DFT results

formula	symmetry	case	theory	remark	result
SiP₂O₇	P2₁/c, #14	point defect Ga(Si), sublattice concentration 1/4	r2SCAN meta-GGA	-	total spin magnetic moment of the cell 0.928 μ_B; largest local spin magnetic moment μ_spin 0.075 μ_B
Al₆N₂P₃As	Cm, #8	point defect O(N) (site 1 of 2), sublattice concentration 1/6	DFT (PBEsol)	doubtful: the moment doesn't fit the electron count, so bands are partly filled on this k-mesh	total spin magnetic moment of the cell 0.862 μ_B; largest local spin magnetic moment μ_spin 0.078 μ_B
ringwoodite (Mg₂SiO₄)	-	point defect Mn(Mg), sublattice concentration 1/16	r2SCAN meta-GGA	-	total spin magnetic moment of the cell 5 μ_B; largest local spin magnetic moment μ_spin 4.318 μ_B
IrRhCoAl₃	Pmm2, #25	point defect V(Co)⁰ (site 1 of 2), simulation box of 48 atoms	N12	doubtful	total spin magnetic moment of the cell 0.002 μ_B
alpha-La₂W₂O₉	-	point defect Ba(W) (5-fold site), sublattice concentration 1/4	DFT-LDA	doubtful: the moment doesn't fit the electron count, so bands are partly filled on this k-mesh	total spin magnetic moment of the cell 2.76 μ_B; largest local spin magnetic moment μ_spin 0.576 μ_B
TiMnCoGe	F4̄3m, #216	point defect Co(Ge)⁰, simulation box of 32 atoms	optPBE-vdW	doubtful: the moment doesn't fit the electron count, so bands are partly filled on this k-mesh	total spin magnetic moment of the cell 4.778 μ_B; largest local spin magnetic moment μ_spin 1.835 μ_B
chalcopyrite CuInS₂	I4̄2d, #122	point defect Zr(In), sublattice concentration 1/8	DFT (PBEsol)	doubtful: the moment doesn't fit the electron count, so bands are partly filled on this k-mesh	total spin magnetic moment of the cell 0.778 μ_B; largest local spin magnetic moment μ_spin 0.290 μ_B
Cs2NaCrF6	Fm-3m	neutral Cs vacancy, 40-atom cell	DFT (PBEsol)	-	total spin magnetic moment of the cell 11 μ_B; largest local spin magnetic moment μ_spin 2.489 μ_B
Fr₃FeF₆	Fm3̄m, #225	point defect Zn(Fe), sublattice concentration 1/4	r2SCAN meta-GGA	doubtful: the moment doesn't fit the electron count, so bands are partly filled on this k-mesh	total spin magnetic moment of the cell 14.63 μ_B; largest local spin magnetic moment μ_spin 4.010 μ_B
Rb2OsF2Br4	C2/m	V substituting for Os, 1 in 4	r2SCAN meta-GGA	-	total spin magnetic moment of the cell 7 μ_B; largest local spin magnetic moment μ_spin 1.146 μ_B
K₂CuP	Cmcm, #63	point defect V(K)⁰, simulation box of 32 atoms	r2SCAN meta-GGA	-	total spin magnetic moment of the cell 1 μ_B; largest local spin magnetic moment μ_spin 0.054 μ_B
MgVO₃	Cmcm, #63	point defect Mn(Mg), sublattice concentration 1/6	r²SCAN+rVV10	-	total spin magnetic moment of the cell 11 μ_B; largest local spin magnetic moment μ_spin 4.067 μ_B
delafossite ScCuO₂	R3̄m, #166	point defect Ca(Sc), sublattice concentration 1/7	DFT (PBEsol)	-	total spin magnetic moment of the cell 1 μ_B; largest local spin magnetic moment μ_spin 0.117 μ_B
Ga5AlP6	Pmm2	neutral Al-on-P antisite (site 2 of 4), 24-atom cell	DFT-LDA	doubtful	total spin magnetic moment of the cell 0.247 μ_B; largest local spin magnetic moment μ_spin 0.062 μ_B
La₂NiZnO₆	C2/m, #12	point defect V(Ni)⁰, simulation box of 40 atoms	r²SCAN+rVV10	doubtful: the moment doesn't fit the electron count, so bands are partly filled on this k-mesh	total spin magnetic moment of the cell 3.871 μ_B; largest local spin magnetic moment μ_spin 0.466 μ_B
double perovskite Bi₂MnNiO₆	P2₁/c, #14	point defect Fᵢ⁰, simulation box of 40 atoms	DFT (PBEsol)	-	total spin magnetic moment of the cell 19 μ_B; largest local spin magnetic moment μ_spin 2.568 μ_B
CsFeI₄	P1, #1	-	DFT (PBEsol)	-	total spin magnetic moment of the cell 20 μ_B; largest local spin magnetic moment μ_spin 3.548 μ_B
Li₂VGeO₅	P4/nmm, #129	point defect Mg(Li), doped with 25% magnesium	r²SCAN+D3(BJ)	-	total spin magnetic moment of the cell 3 μ_B; largest local spin magnetic moment μ_spin 1.168 μ_B
Ba₃In₂WO₉	P3̄m1, #164	point defect V(Ba)⁰ (site 2 of 2), simulation box of 45 atoms	DFT (PBEsol)	-	total spin magnetic moment of the cell 2 μ_B; largest local spin magnetic moment μ_spin 0.270 μ_B
ordered Mg₁.₅Cd₀.₅SnO₄	C2/m, #12	point defect Nb(Sn), sublattice concentration 1/4	DFT (PBEsol)	doubtful: the moment doesn't fit the electron count, so bands are partly filled on this k-mesh	total spin magnetic moment of the cell 0.625 μ_B; largest local spin magnetic moment μ_spin 0.290 μ_B
hexagonal InGaO₃	P6₃/mmc, #194	point defect Cr(In), sublattice concentration 1/6	r2SCAN meta-GGA	-	total spin magnetic moment of the cell 3 μ_B; largest local spin magnetic moment μ_spin 2.648 μ_B
ZnS	Cm, #8	point defect Si(S) (site 4 of 5), sublattice concentration 1/20	r²SCAN+D3(BJ)-ATM	doubtful	total spin magnetic moment of the cell 0.222 μ_B; largest local spin magnetic moment μ_spin 0.054 μ_B
AcZn2PN4	I-42m	neutral P vacancy, 32-atom cell	r2SCAN meta-GGA	-	total spin magnetic moment of the cell 5 μ_B; largest local spin magnetic moment μ_spin 0.807 μ_B
LaNbO4	I41/a	Hf substituting for Nb, 1 in 8	r2SCAN meta-GGA	-	total spin magnetic moment of the cell 1 μ_B; largest local spin magnetic moment μ_spin 0.119 μ_B
Rb₂KVOF₅	I4mm, #107	point defect Ba(Rb), sublattice concentration 1/6	r2SCAN meta-GGA	doubtful: the moment doesn't fit the electron count, so bands are partly filled on this k-mesh	total spin magnetic moment of the cell 2.638 μ_B; largest local spin magnetic moment μ_spin 1.003 μ_B
Au₃Cu	Pm3̄m, #221	vanadium substituting for Au, sublattice concentration 1/24	r²SCAN+rVV10	doubtful	total spin magnetic moment of the cell 3.354 μ_B
Li₂MgBr₄	Cmmm, #65	point defect Au(Mg), sublattice concentration 1/8	AM05	-	total spin magnetic moment of the cell 1 μ_B; largest local spin magnetic moment μ_spin 0.362 μ_B
β-InSe	P6₃/mmc, #194	point defect Nb(In), sublattice concentration 1/16	r²SCAN+D3(BJ)	-	total spin magnetic moment of the cell 2 μ_B; largest local spin magnetic moment μ_spin 1.298 μ_B
Ga6P3As2Sb	Pm	neutral P vacancy (site 2 of 3), 24-atom cell	DFT (PBEsol)	doubtful	total spin magnetic moment of the cell 0.161 μ_B; largest local spin magnetic moment μ_spin 0.014 μ_B
KTe	P6₃/mmc, #194	point defect Sb(Te), sublattice concentration 1/16	RS-DDH	-	total spin magnetic moment of the cell 1 μ_B; largest local spin magnetic moment μ_spin 0.426 μ_B
Cs₂NaCoF₆	R3̄m, #166	point defect Mg(Na), sublattice concentration 1/4	r2SCAN meta-GGA	-	total spin magnetic moment of the cell 15 μ_B; largest local spin magnetic moment μ_spin 3.176 μ_B
TiRuO₃	R3̄, #148	point defect V(Ru)⁰, simulation box of 40 atoms	DFT (PBEsol)	-	total spin magnetic moment of the cell 2 μ_B; largest local spin magnetic moment μ_spin 0.264 μ_B